1. cubic Ag (111)/tetragonal Ca2ZnN2 (001) interface: r2SCAN+rVV10 shortest film–substrate distance 2.54 Å, interface dipole 2.31 eV
2. cubic Ge (111) covered by tetragonal Sr4P2O (001): r2SCAN+rVV10 with HSE06 band edges VBO (film − the substrate) -1.30 eV, CBO (film − the substrate) -0.0696 eV
3. rhombohedral Ba3Nb2O8 (01-12) covered by cubic AgBr (100): r2SCAN+rVV10 with HSE06 band edges VBO (film − the substrate) 1.93 eV, CBO (film − the substrate) -2.31 eV
4. cubic ScPt (110)/cubic YPtSb (110) interface: r2SCAN+rVV10 shortest film–substrate distance 2.70 Å, interface dipole -0.0624 eV
5. P6/mmm NbAu2(11-20) on Fm-3m Au(100): r2SCAN+rVV10 work of separation per unit area 3.08 J m⁻², shortest film–substrate distance 2.64 Å, contact potential difference Φ(film) − Φ(substrate) -0.131 eV
6. Hf3C2S in P63/mmc: r²SCAN B0 199 GPa
7. Cccm SrGa2Te4(010) on P42/mnm TiO2(110): r2SCAN+rVV10 with HSE06 band edges VBO (film − the substrate) 2.82 eV, CBO (film − the substrate) 0.293 eV
8. hexagonal Yb3Si5 (10-10)/cubic Rb2PtCl6 (111) interface: r2SCAN+rVV10 (remark: this method failed a lab check: work of separation) work of separation per unit area 1.25 J m⁻²
9. tetragonal MgTa2O6 (100)/cubic BaZrO3 (100) interface: r2SCAN+rVV10 work of separation per unit area 1.42 J m⁻², shortest film–substrate distance 1.82 Å, interface dipole 1.88 eV
10. cubic FeCo (110)/hexagonal WC (10-10) interface: r2SCAN+rVV10 work of separation per unit area 4.86 J m⁻², shortest film–substrate distance 1.89 Å, contact potential difference Φ(film) − Φ(substrate) -0.388 eV
11. Si0.5625Ge0.4375/Si0.9375Sn0.0625, (110) orientation, at the in-plane lattice constant of Si0.9375Sn0.0625: HSE06 + spin-orbit coupling CBO (second layer − the first layer) -0.182 eV, VBO (first layer − the second layer) 0.200 eV, calculated Eg(first layer) 0.946 eV, calculated Eg(second layer) 0.964 eV
12. trigonal SrMg2Sb2 (10-11)/trigonal CaMg2Bi2 (10-11) interface: r2SCAN+rVV10 work of separation per unit area 1.06 J m⁻², shortest film–substrate distance 2.85 Å, interface dipole -0.334 eV
13. cubic Ra (110)/hexagonal Ti2AlN (0001) interface: r2SCAN+rVV10 work of separation per unit area 1.74 J m⁻², shortest film–substrate distance 3.19 Å, contact potential difference Φ(film) − Φ(substrate) -2.51 eV
14. 1L-PtSSe/1L-GaS: r2SCAN+rVV10 with HSE06 band edges CBO (top layer − the bottom layer) -0.345 eV
15. cubic InAs (100)/orthorhombic Sr2In2O5 (100) interface: r2SCAN+rVV10 shortest film–substrate distance 2.02 Å, interface dipole -0.118 eV
16. tetragonal Mo2N (101)/orthorhombic BiTaO4 (010) interface: r2SCAN+rVV10 shortest film–substrate distance 1.83 Å, interface dipole 0.465 eV